First-principles data

r2SCAN with HSE06's shift run on amorphous As39Sb24Se37 (remark: a learned potential made the glass; this method failed a lab check: Tauc gap, between like materials) finished: calculated Tauc gap = 0.844 eV
r2SCAN with HSE06's shift run on amorphous Al56Ta32La12 oxide (remark: a learned potential made the glass) finished: calculated Tauc gap = 5.10 eV, refractive index at 633 nm = 1.900
r2SCAN with HSE06's shift run on amorphous In61Hf29Sn10 oxide (remark: a learned potential made the glass) finished: calculated Tauc gap = 2.90 eV, refractive index at 633 nm = 2.078
r2SCAN with HSE06's shift run on amorphous Si29Se71 (remark: a learned potential made the glass; this method failed a lab check: Tauc gap, between like materials) finished: calculated Tauc gap = 2.18 eV
r2SCAN with HSE06's shift run on amorphous Sb21As13Ge5Te61 (remark: a learned potential made the glass; this method failed a lab check: Tauc gap, between like materials) finished: calculated Tauc gap = 0.616 eV
r2SCAN with HSE06's shift run on amorphous Si77Y23 oxynitride with 59% N (remark: a learned potential made the glass) finished: calculated Tauc gap = 4.72 eV, refractive index at 633 nm = 1.936
r2SCAN with HSE06's shift run on amorphous Hf0.5La0.5O0.7N0.7 (remark: a learned potential made the glass) finished: calculated Tauc gap = 3.17 eV, refractive index at 633 nm = 2.416
r2SCAN with HSE06's shift run on amorphous Si0.54Mg0.46O0.722N0.545 (remark: a learned potential made the glass) finished: calculated Tauc gap = 4.74 eV, refractive index at 633 nm = 1.775